{"compound": "V₆MnIn", "space_group": "Pm3̄", "system": "neutral In vacancy defect (Va_{In}), 32-atom cell", "method": "vdW-DF-cx", "density of states N(E) averaged over approximately E_F ± 0.4 eV [states/eV per atom]": 1.227}
{"compound": "W₅Mo₃", "space_group": "P4/mmm", "system": "neutral W vacancy defect (Vac_{W}) (site 1 of 3), 32-atom cell, Mo-rich", "method": "DFT-PBEsol", "E_form [eV]": 3.20}
{"compound": "CaMg5As4", "space_group": "P-3m1", "method": "rev-vdW-DF2", "direction-averaged hole mass m_h (harmonic mean) [mₑ]": 0.210}
{"compound": "Nb₄AlC₃", "space_group": "P6₃/mmc", "system": "Cd dopant on a Nb site (Cd_{Nb}) (3-fold site), 4.17% Cd", "method": "DFT-HSE06", "density of states N(E) averaged over approximately E_F ± 0.4 eV [states/eV per atom]": 0.216}
{"compound": "Zr3GaO", "space_group": "Cmcm", "system": "neutral Ga-on-Zr antisite (15-fold site), 30-atom cell", "method": "DFT-HSE06", "density of states N(E) averaged over approximately E_F ± 0.4 eV [states/eV per atom]": 0.435}
{"compound": "Pt₈Sb", "space_group": "I4/mmm", "system": "(110) facet, 11.9 Å film", "method": "DFT-r2SCAN", "density of states N(E) averaged over approximately E_F ± 0.2 eV [states/eV per atom]": 1.067}
{"compound": "Pb₄Ti₂ZrSnO₁₂", "space_group": "Fmm2", "method": "DFT-HSE06", "remark": "doubtful: the cell and its end members may not have kept one structure", "alloy formation enthalpy from the Pmm2 parent compounds Pb₂TiSnO₆ and Pb₂TiZrO₆ [meV/atom]": -5.969}
{"compound": "Mg4CuIn", "space_group": "C2/c", "system": "(001) surface, 9.9 Å film", "method": "DFT-r2SCAN", "γ_surf [J/m²]": 0.88}